Simulation summary

* tetragonal RuTiBa2O6 (space group P4/mmm): DFT (r2SCAN) (remark: doubtful) spin polarisation in the vicinity of the Fermi level -88.73 %, max. atomic spin moment m_s 1.124 μB
* trigonal CSi5 (space group P3m1): PET-OMAD-S (machine-learned potential) bulk modulus B_0 104 GPa
* orthorhombic In2Sc2YN5 (space group Imm2), +0.8% biaxial strain in the (001) plane: DFT (PBEsol) strain-induced change in total energy 1.931 meV/atom, average in-plane stress (tensile positive) 3.092 GPa
* rhombohedral NbVCN (space group R3m), -1.6% biaxial strain in the (0001) plane: DFT (r2SCAN) unit-cell parameter a 3.003 Å, lattice constant c 15.05 Å, ρ 7.198 g/cm3, mean nearest-neighbour distance 2.096 Å, shortest center-to-vertex distance in the V coordination polyhedron 2.013 Å, longest V–neighbour distance in the first coordination sphere 2.193 Å
* MnFeNi2P2 (space group Pmn21), -1% uniaxial strain along [100]: DFT (PBE) longest Mn–neighbour distance in the first coordination sphere 2.377 Å, mean transverse normal strain 0.389 %
* spinel CdY2S4 (space group Fd-3m), at 1 GPa: MACE-MPA-0+D3(BJ) (machine-learned potential) atomic volume 24.7 A^3/atom
* MnFe2Si (space group Fm-3m), +1% uniaxial strain along [111]: DFT-LDA density of electronic states g(E) within roughly 0.2 eV on either side of the Fermi level 0.976 states/eV per atom, avg. Fermi velocity v_F 1.381 10⁵ m/s, spin polarisation in the vicinity of the Fermi level 97.64 %, max. atomic spin moment m_s 2.753 μB
* InGa2Sb3 (space group P3m1): PET-OMat-S (machine-learned potential) softest optical mode frequency at q = 0 (negative if unstable) 23.72 1/cm
* CaMg2Sb2 (space group P-3m1), on the lattice of CaMg2Bi2: HSE06@PBE calculated E_g (direct) 1.934 eV
* Ga2AlAs3 (space group I-4m2): DFT (PBEsol) calculated E_g (direct) 0.828 eV
* tetragonal TiHfPb2O6 (space group P4mm), at 20 GPa: PW91 atomic volume 12.2 A^3/atom
* PtCu4 (space group R-3m), +1.5% biaxial strain in the (0001) plane: DFT (PBEsol) density of electronic states g(E) within roughly 0.2 eV on either side of the Fermi level 0.343 states/eV per atom, average in-plane stress (tensile positive) 4.926 GPa
* tetragonal Pt5CoFe6 (space group P4/mmm): EAM (force field) atomic volume 12.5 A^3/atom
* Ru3Ir (space group Pmm2), +1.5% biaxial strain in the (001) plane: DFT (PBE) density of electronic states g(E) within roughly 0.2 eV on either side of the Fermi level 0.889 states/eV per atom, strain-induced change in total energy 12.56 meV/atom, average in-plane stress (tensile positive) 9.523 GPa
* SnAs2S2Te2 (space group I-4m2), on the lattice of SnSb2S2Te2: DFT (PBEsol) density of electronic states g(E) within roughly 0.2 eV on either side of the Fermi level 0.634 states/eV per atom
* hexagonal Nb2TaCN2 (space group P-6m2): PW91 (remark: doubtful: it includes the strain energy of another functional's geometry) formation enthalpy -1.04 eV per atom